First-principles data

- NaFe3(SO4)2(OH)6 (space group C2): r2SCAN+U and HSE06 total (electronic + ionic) dielectric constant 13.7
- ammoniated mercury (Hg(NH2)Cl) (space group Pmma): r2SCAN and r2SCAN+rVV10 total (electronic + ionic) dielectric constant 10.3
- AgCN4H4 (space group P-1): r2SCAN and r2SCAN+rVV10 total (electronic + ionic) dielectric constant 6.9
- MgFeSi2O6 (space group C2/c): r2SCAN+U and HSE06 total (electronic + ionic) dielectric constant 7.0
- Bi3ScS6 (space group R-3): r2SCAN and r2SCAN+rVV10 total (electronic + ionic) dielectric constant 33.4
- bridgmanite (MgSiO3) (space group Pnma): r2SCAN total (electronic + ionic) dielectric constant 16.4 [experiment: MgSiO3 (enstatite, Pbca): static permittivity 8.23]
- YWO4 (space group Cmmm): r2SCAN+U and HSE06 total (electronic + ionic) dielectric constant 45.1
- Ge2Ta2O8(SO4) (space group Cc): r2SCAN total (electronic + ionic) dielectric constant 9.7
- RbMnSb (space group P4/nmm): r2SCAN+rVV10 and PBEsol+U total (electronic + ionic) dielectric constant 11.0
- monazite-type lanthanum arsenate: r2SCAN total (electronic + ionic) dielectric constant 13.3
- LaSeCl (space group Pnma): r2SCAN and r2SCAN+rVV10 total (electronic + ionic) dielectric constant 17.4
- davemaoite (calcium metasilicate) (space group Pm-3m): r2SCAN total (electronic + ionic) dielectric constant 19.9 [experiment: CaSiO3 (wollastonite, P-1): static permittivity 6 (at 10 kHz)]
- CaW2O6 (space group C2/m): r2SCAN+U and HSE06 total (electronic + ionic) dielectric constant 15.1
- potassium cobalt formate (KCo(HCO2)3) (space group P6322): r2SCAN+U and HSE06 total (electronic + ionic) dielectric constant 5.8
- CH5ClNO3PZn (space group P21/c): r2SCAN and r2SCAN+rVV10 total (electronic + ionic) dielectric constant 5.7
- davanite (K2TiSi6O15): r2SCAN total (electronic + ionic) dielectric constant 7.9